First-principles data

crystal, space group, theory, result
GaMn₃Nb₂, "C2, no. 5", DFT (r2SCAN), nearest neighbours (Mn–Mn) 2.43 Å; nearest neighbours (Mn–Ga) 2.50 Å; nearest neighbours (Nb–Mn) 2.87 Å
AuCoSc₂, "P4/mmm, no. 123", DFT (r2SCAN), nearest neighbours (Sc–Co) 2.75 Å; nearest neighbours (Sc–Au) 2.92 Å
Sc5Sb3, Pnma, DFT (r2SCAN), nearest neighbours (Sc–Sb) 2.85 Å
RbTlCdO2, C2/m, r²SCAN+rVV10, nearest neighbours (Cd–O) 2.14 Å; nearest neighbours (Tl–O) 2.37 Å; nearest neighbours (Rb–O) 2.68 Å
RuAgTlF₆, "C2, no. 5", DFT (r2SCAN), nearest neighbours (Ru–F) 1.92 Å; nearest neighbours (Ag–F) 2.39 Å; nearest neighbours (Tl–F) 2.73 Å
Ir₄Mg₂SrSi₄, "I-42m, no. 121", DFT (r2SCAN), nearest neighbours (Ir–Si) 2.28 Å; nearest neighbours (Mg–Ir) 2.83 Å; nearest neighbours (Sr–Si) 3.16 Å
Cu₈P, "I4/mmm, no. 139", DFT (r2SCAN), nearest neighbours (Cu–Cu) 2.52 Å; nearest neighbours (Cu–P) 2.53 Å
Pt₂PdSr₂, "Immm, no. 71", DFT (r2SCAN), nearest neighbours (Pt–Pt) 2.69 Å; nearest neighbours (Pd–Pt) 2.71 Å; nearest neighbours (Sr–Pt) 3.10 Å
Ni7Si2P5, Pbcn, DFT (r2SCAN), nearest neighbours (Ni–P) 2.20 Å; nearest neighbours (Ni–Si) 2.26 Å
Pd₁₂SrP₆, "R-3m, no. 166", DFT (r2SCAN), nearest neighbours (Pd–P) 2.38 Å; nearest neighbours (Sr–P) 3.62 Å
TiMnRbS₃, "P-1, no. 2", DFT (r2SCAN), nearest neighbours (Mn–S) 2.28 Å; nearest neighbours (Ti–S) 2.47 Å; nearest neighbours (Rb–S) 3.28 Å
MoInMg₂O₆, "P1, no. 1", r²SCAN+U, nearest neighbours (Mo–O) 1.84 Å; nearest neighbours (Mg–O) 1.99 Å; nearest neighbours (In–O) 2.08 Å
Ir₅WNb₄, "P4/mmm, no. 123", DFT (r2SCAN), nearest neighbours (W–Ir) 2.74 Å; nearest neighbours (Nb–Ir) 2.79 Å
PuPm₂Sr₃N₆, "C2/m, no. 12", DFT (r2SCAN), nearest neighbours (Pu–N) 2.20 Å; nearest neighbours (Pm–N) 2.48 Å; nearest neighbours (Sr–N) 2.62 Å
La3YIn4, P4/mmm, DFT (r2SCAN), nearest neighbours (Y–In) 3.25 Å; nearest neighbours (La–In) 3.42 Å
SnRu₂Sc, "Fm-3m, no. 225", DFT (r2SCAN), nearest neighbours (Ru–Sn) 2.76 Å; nearest neighbours (Sc–Ru) 2.76 Å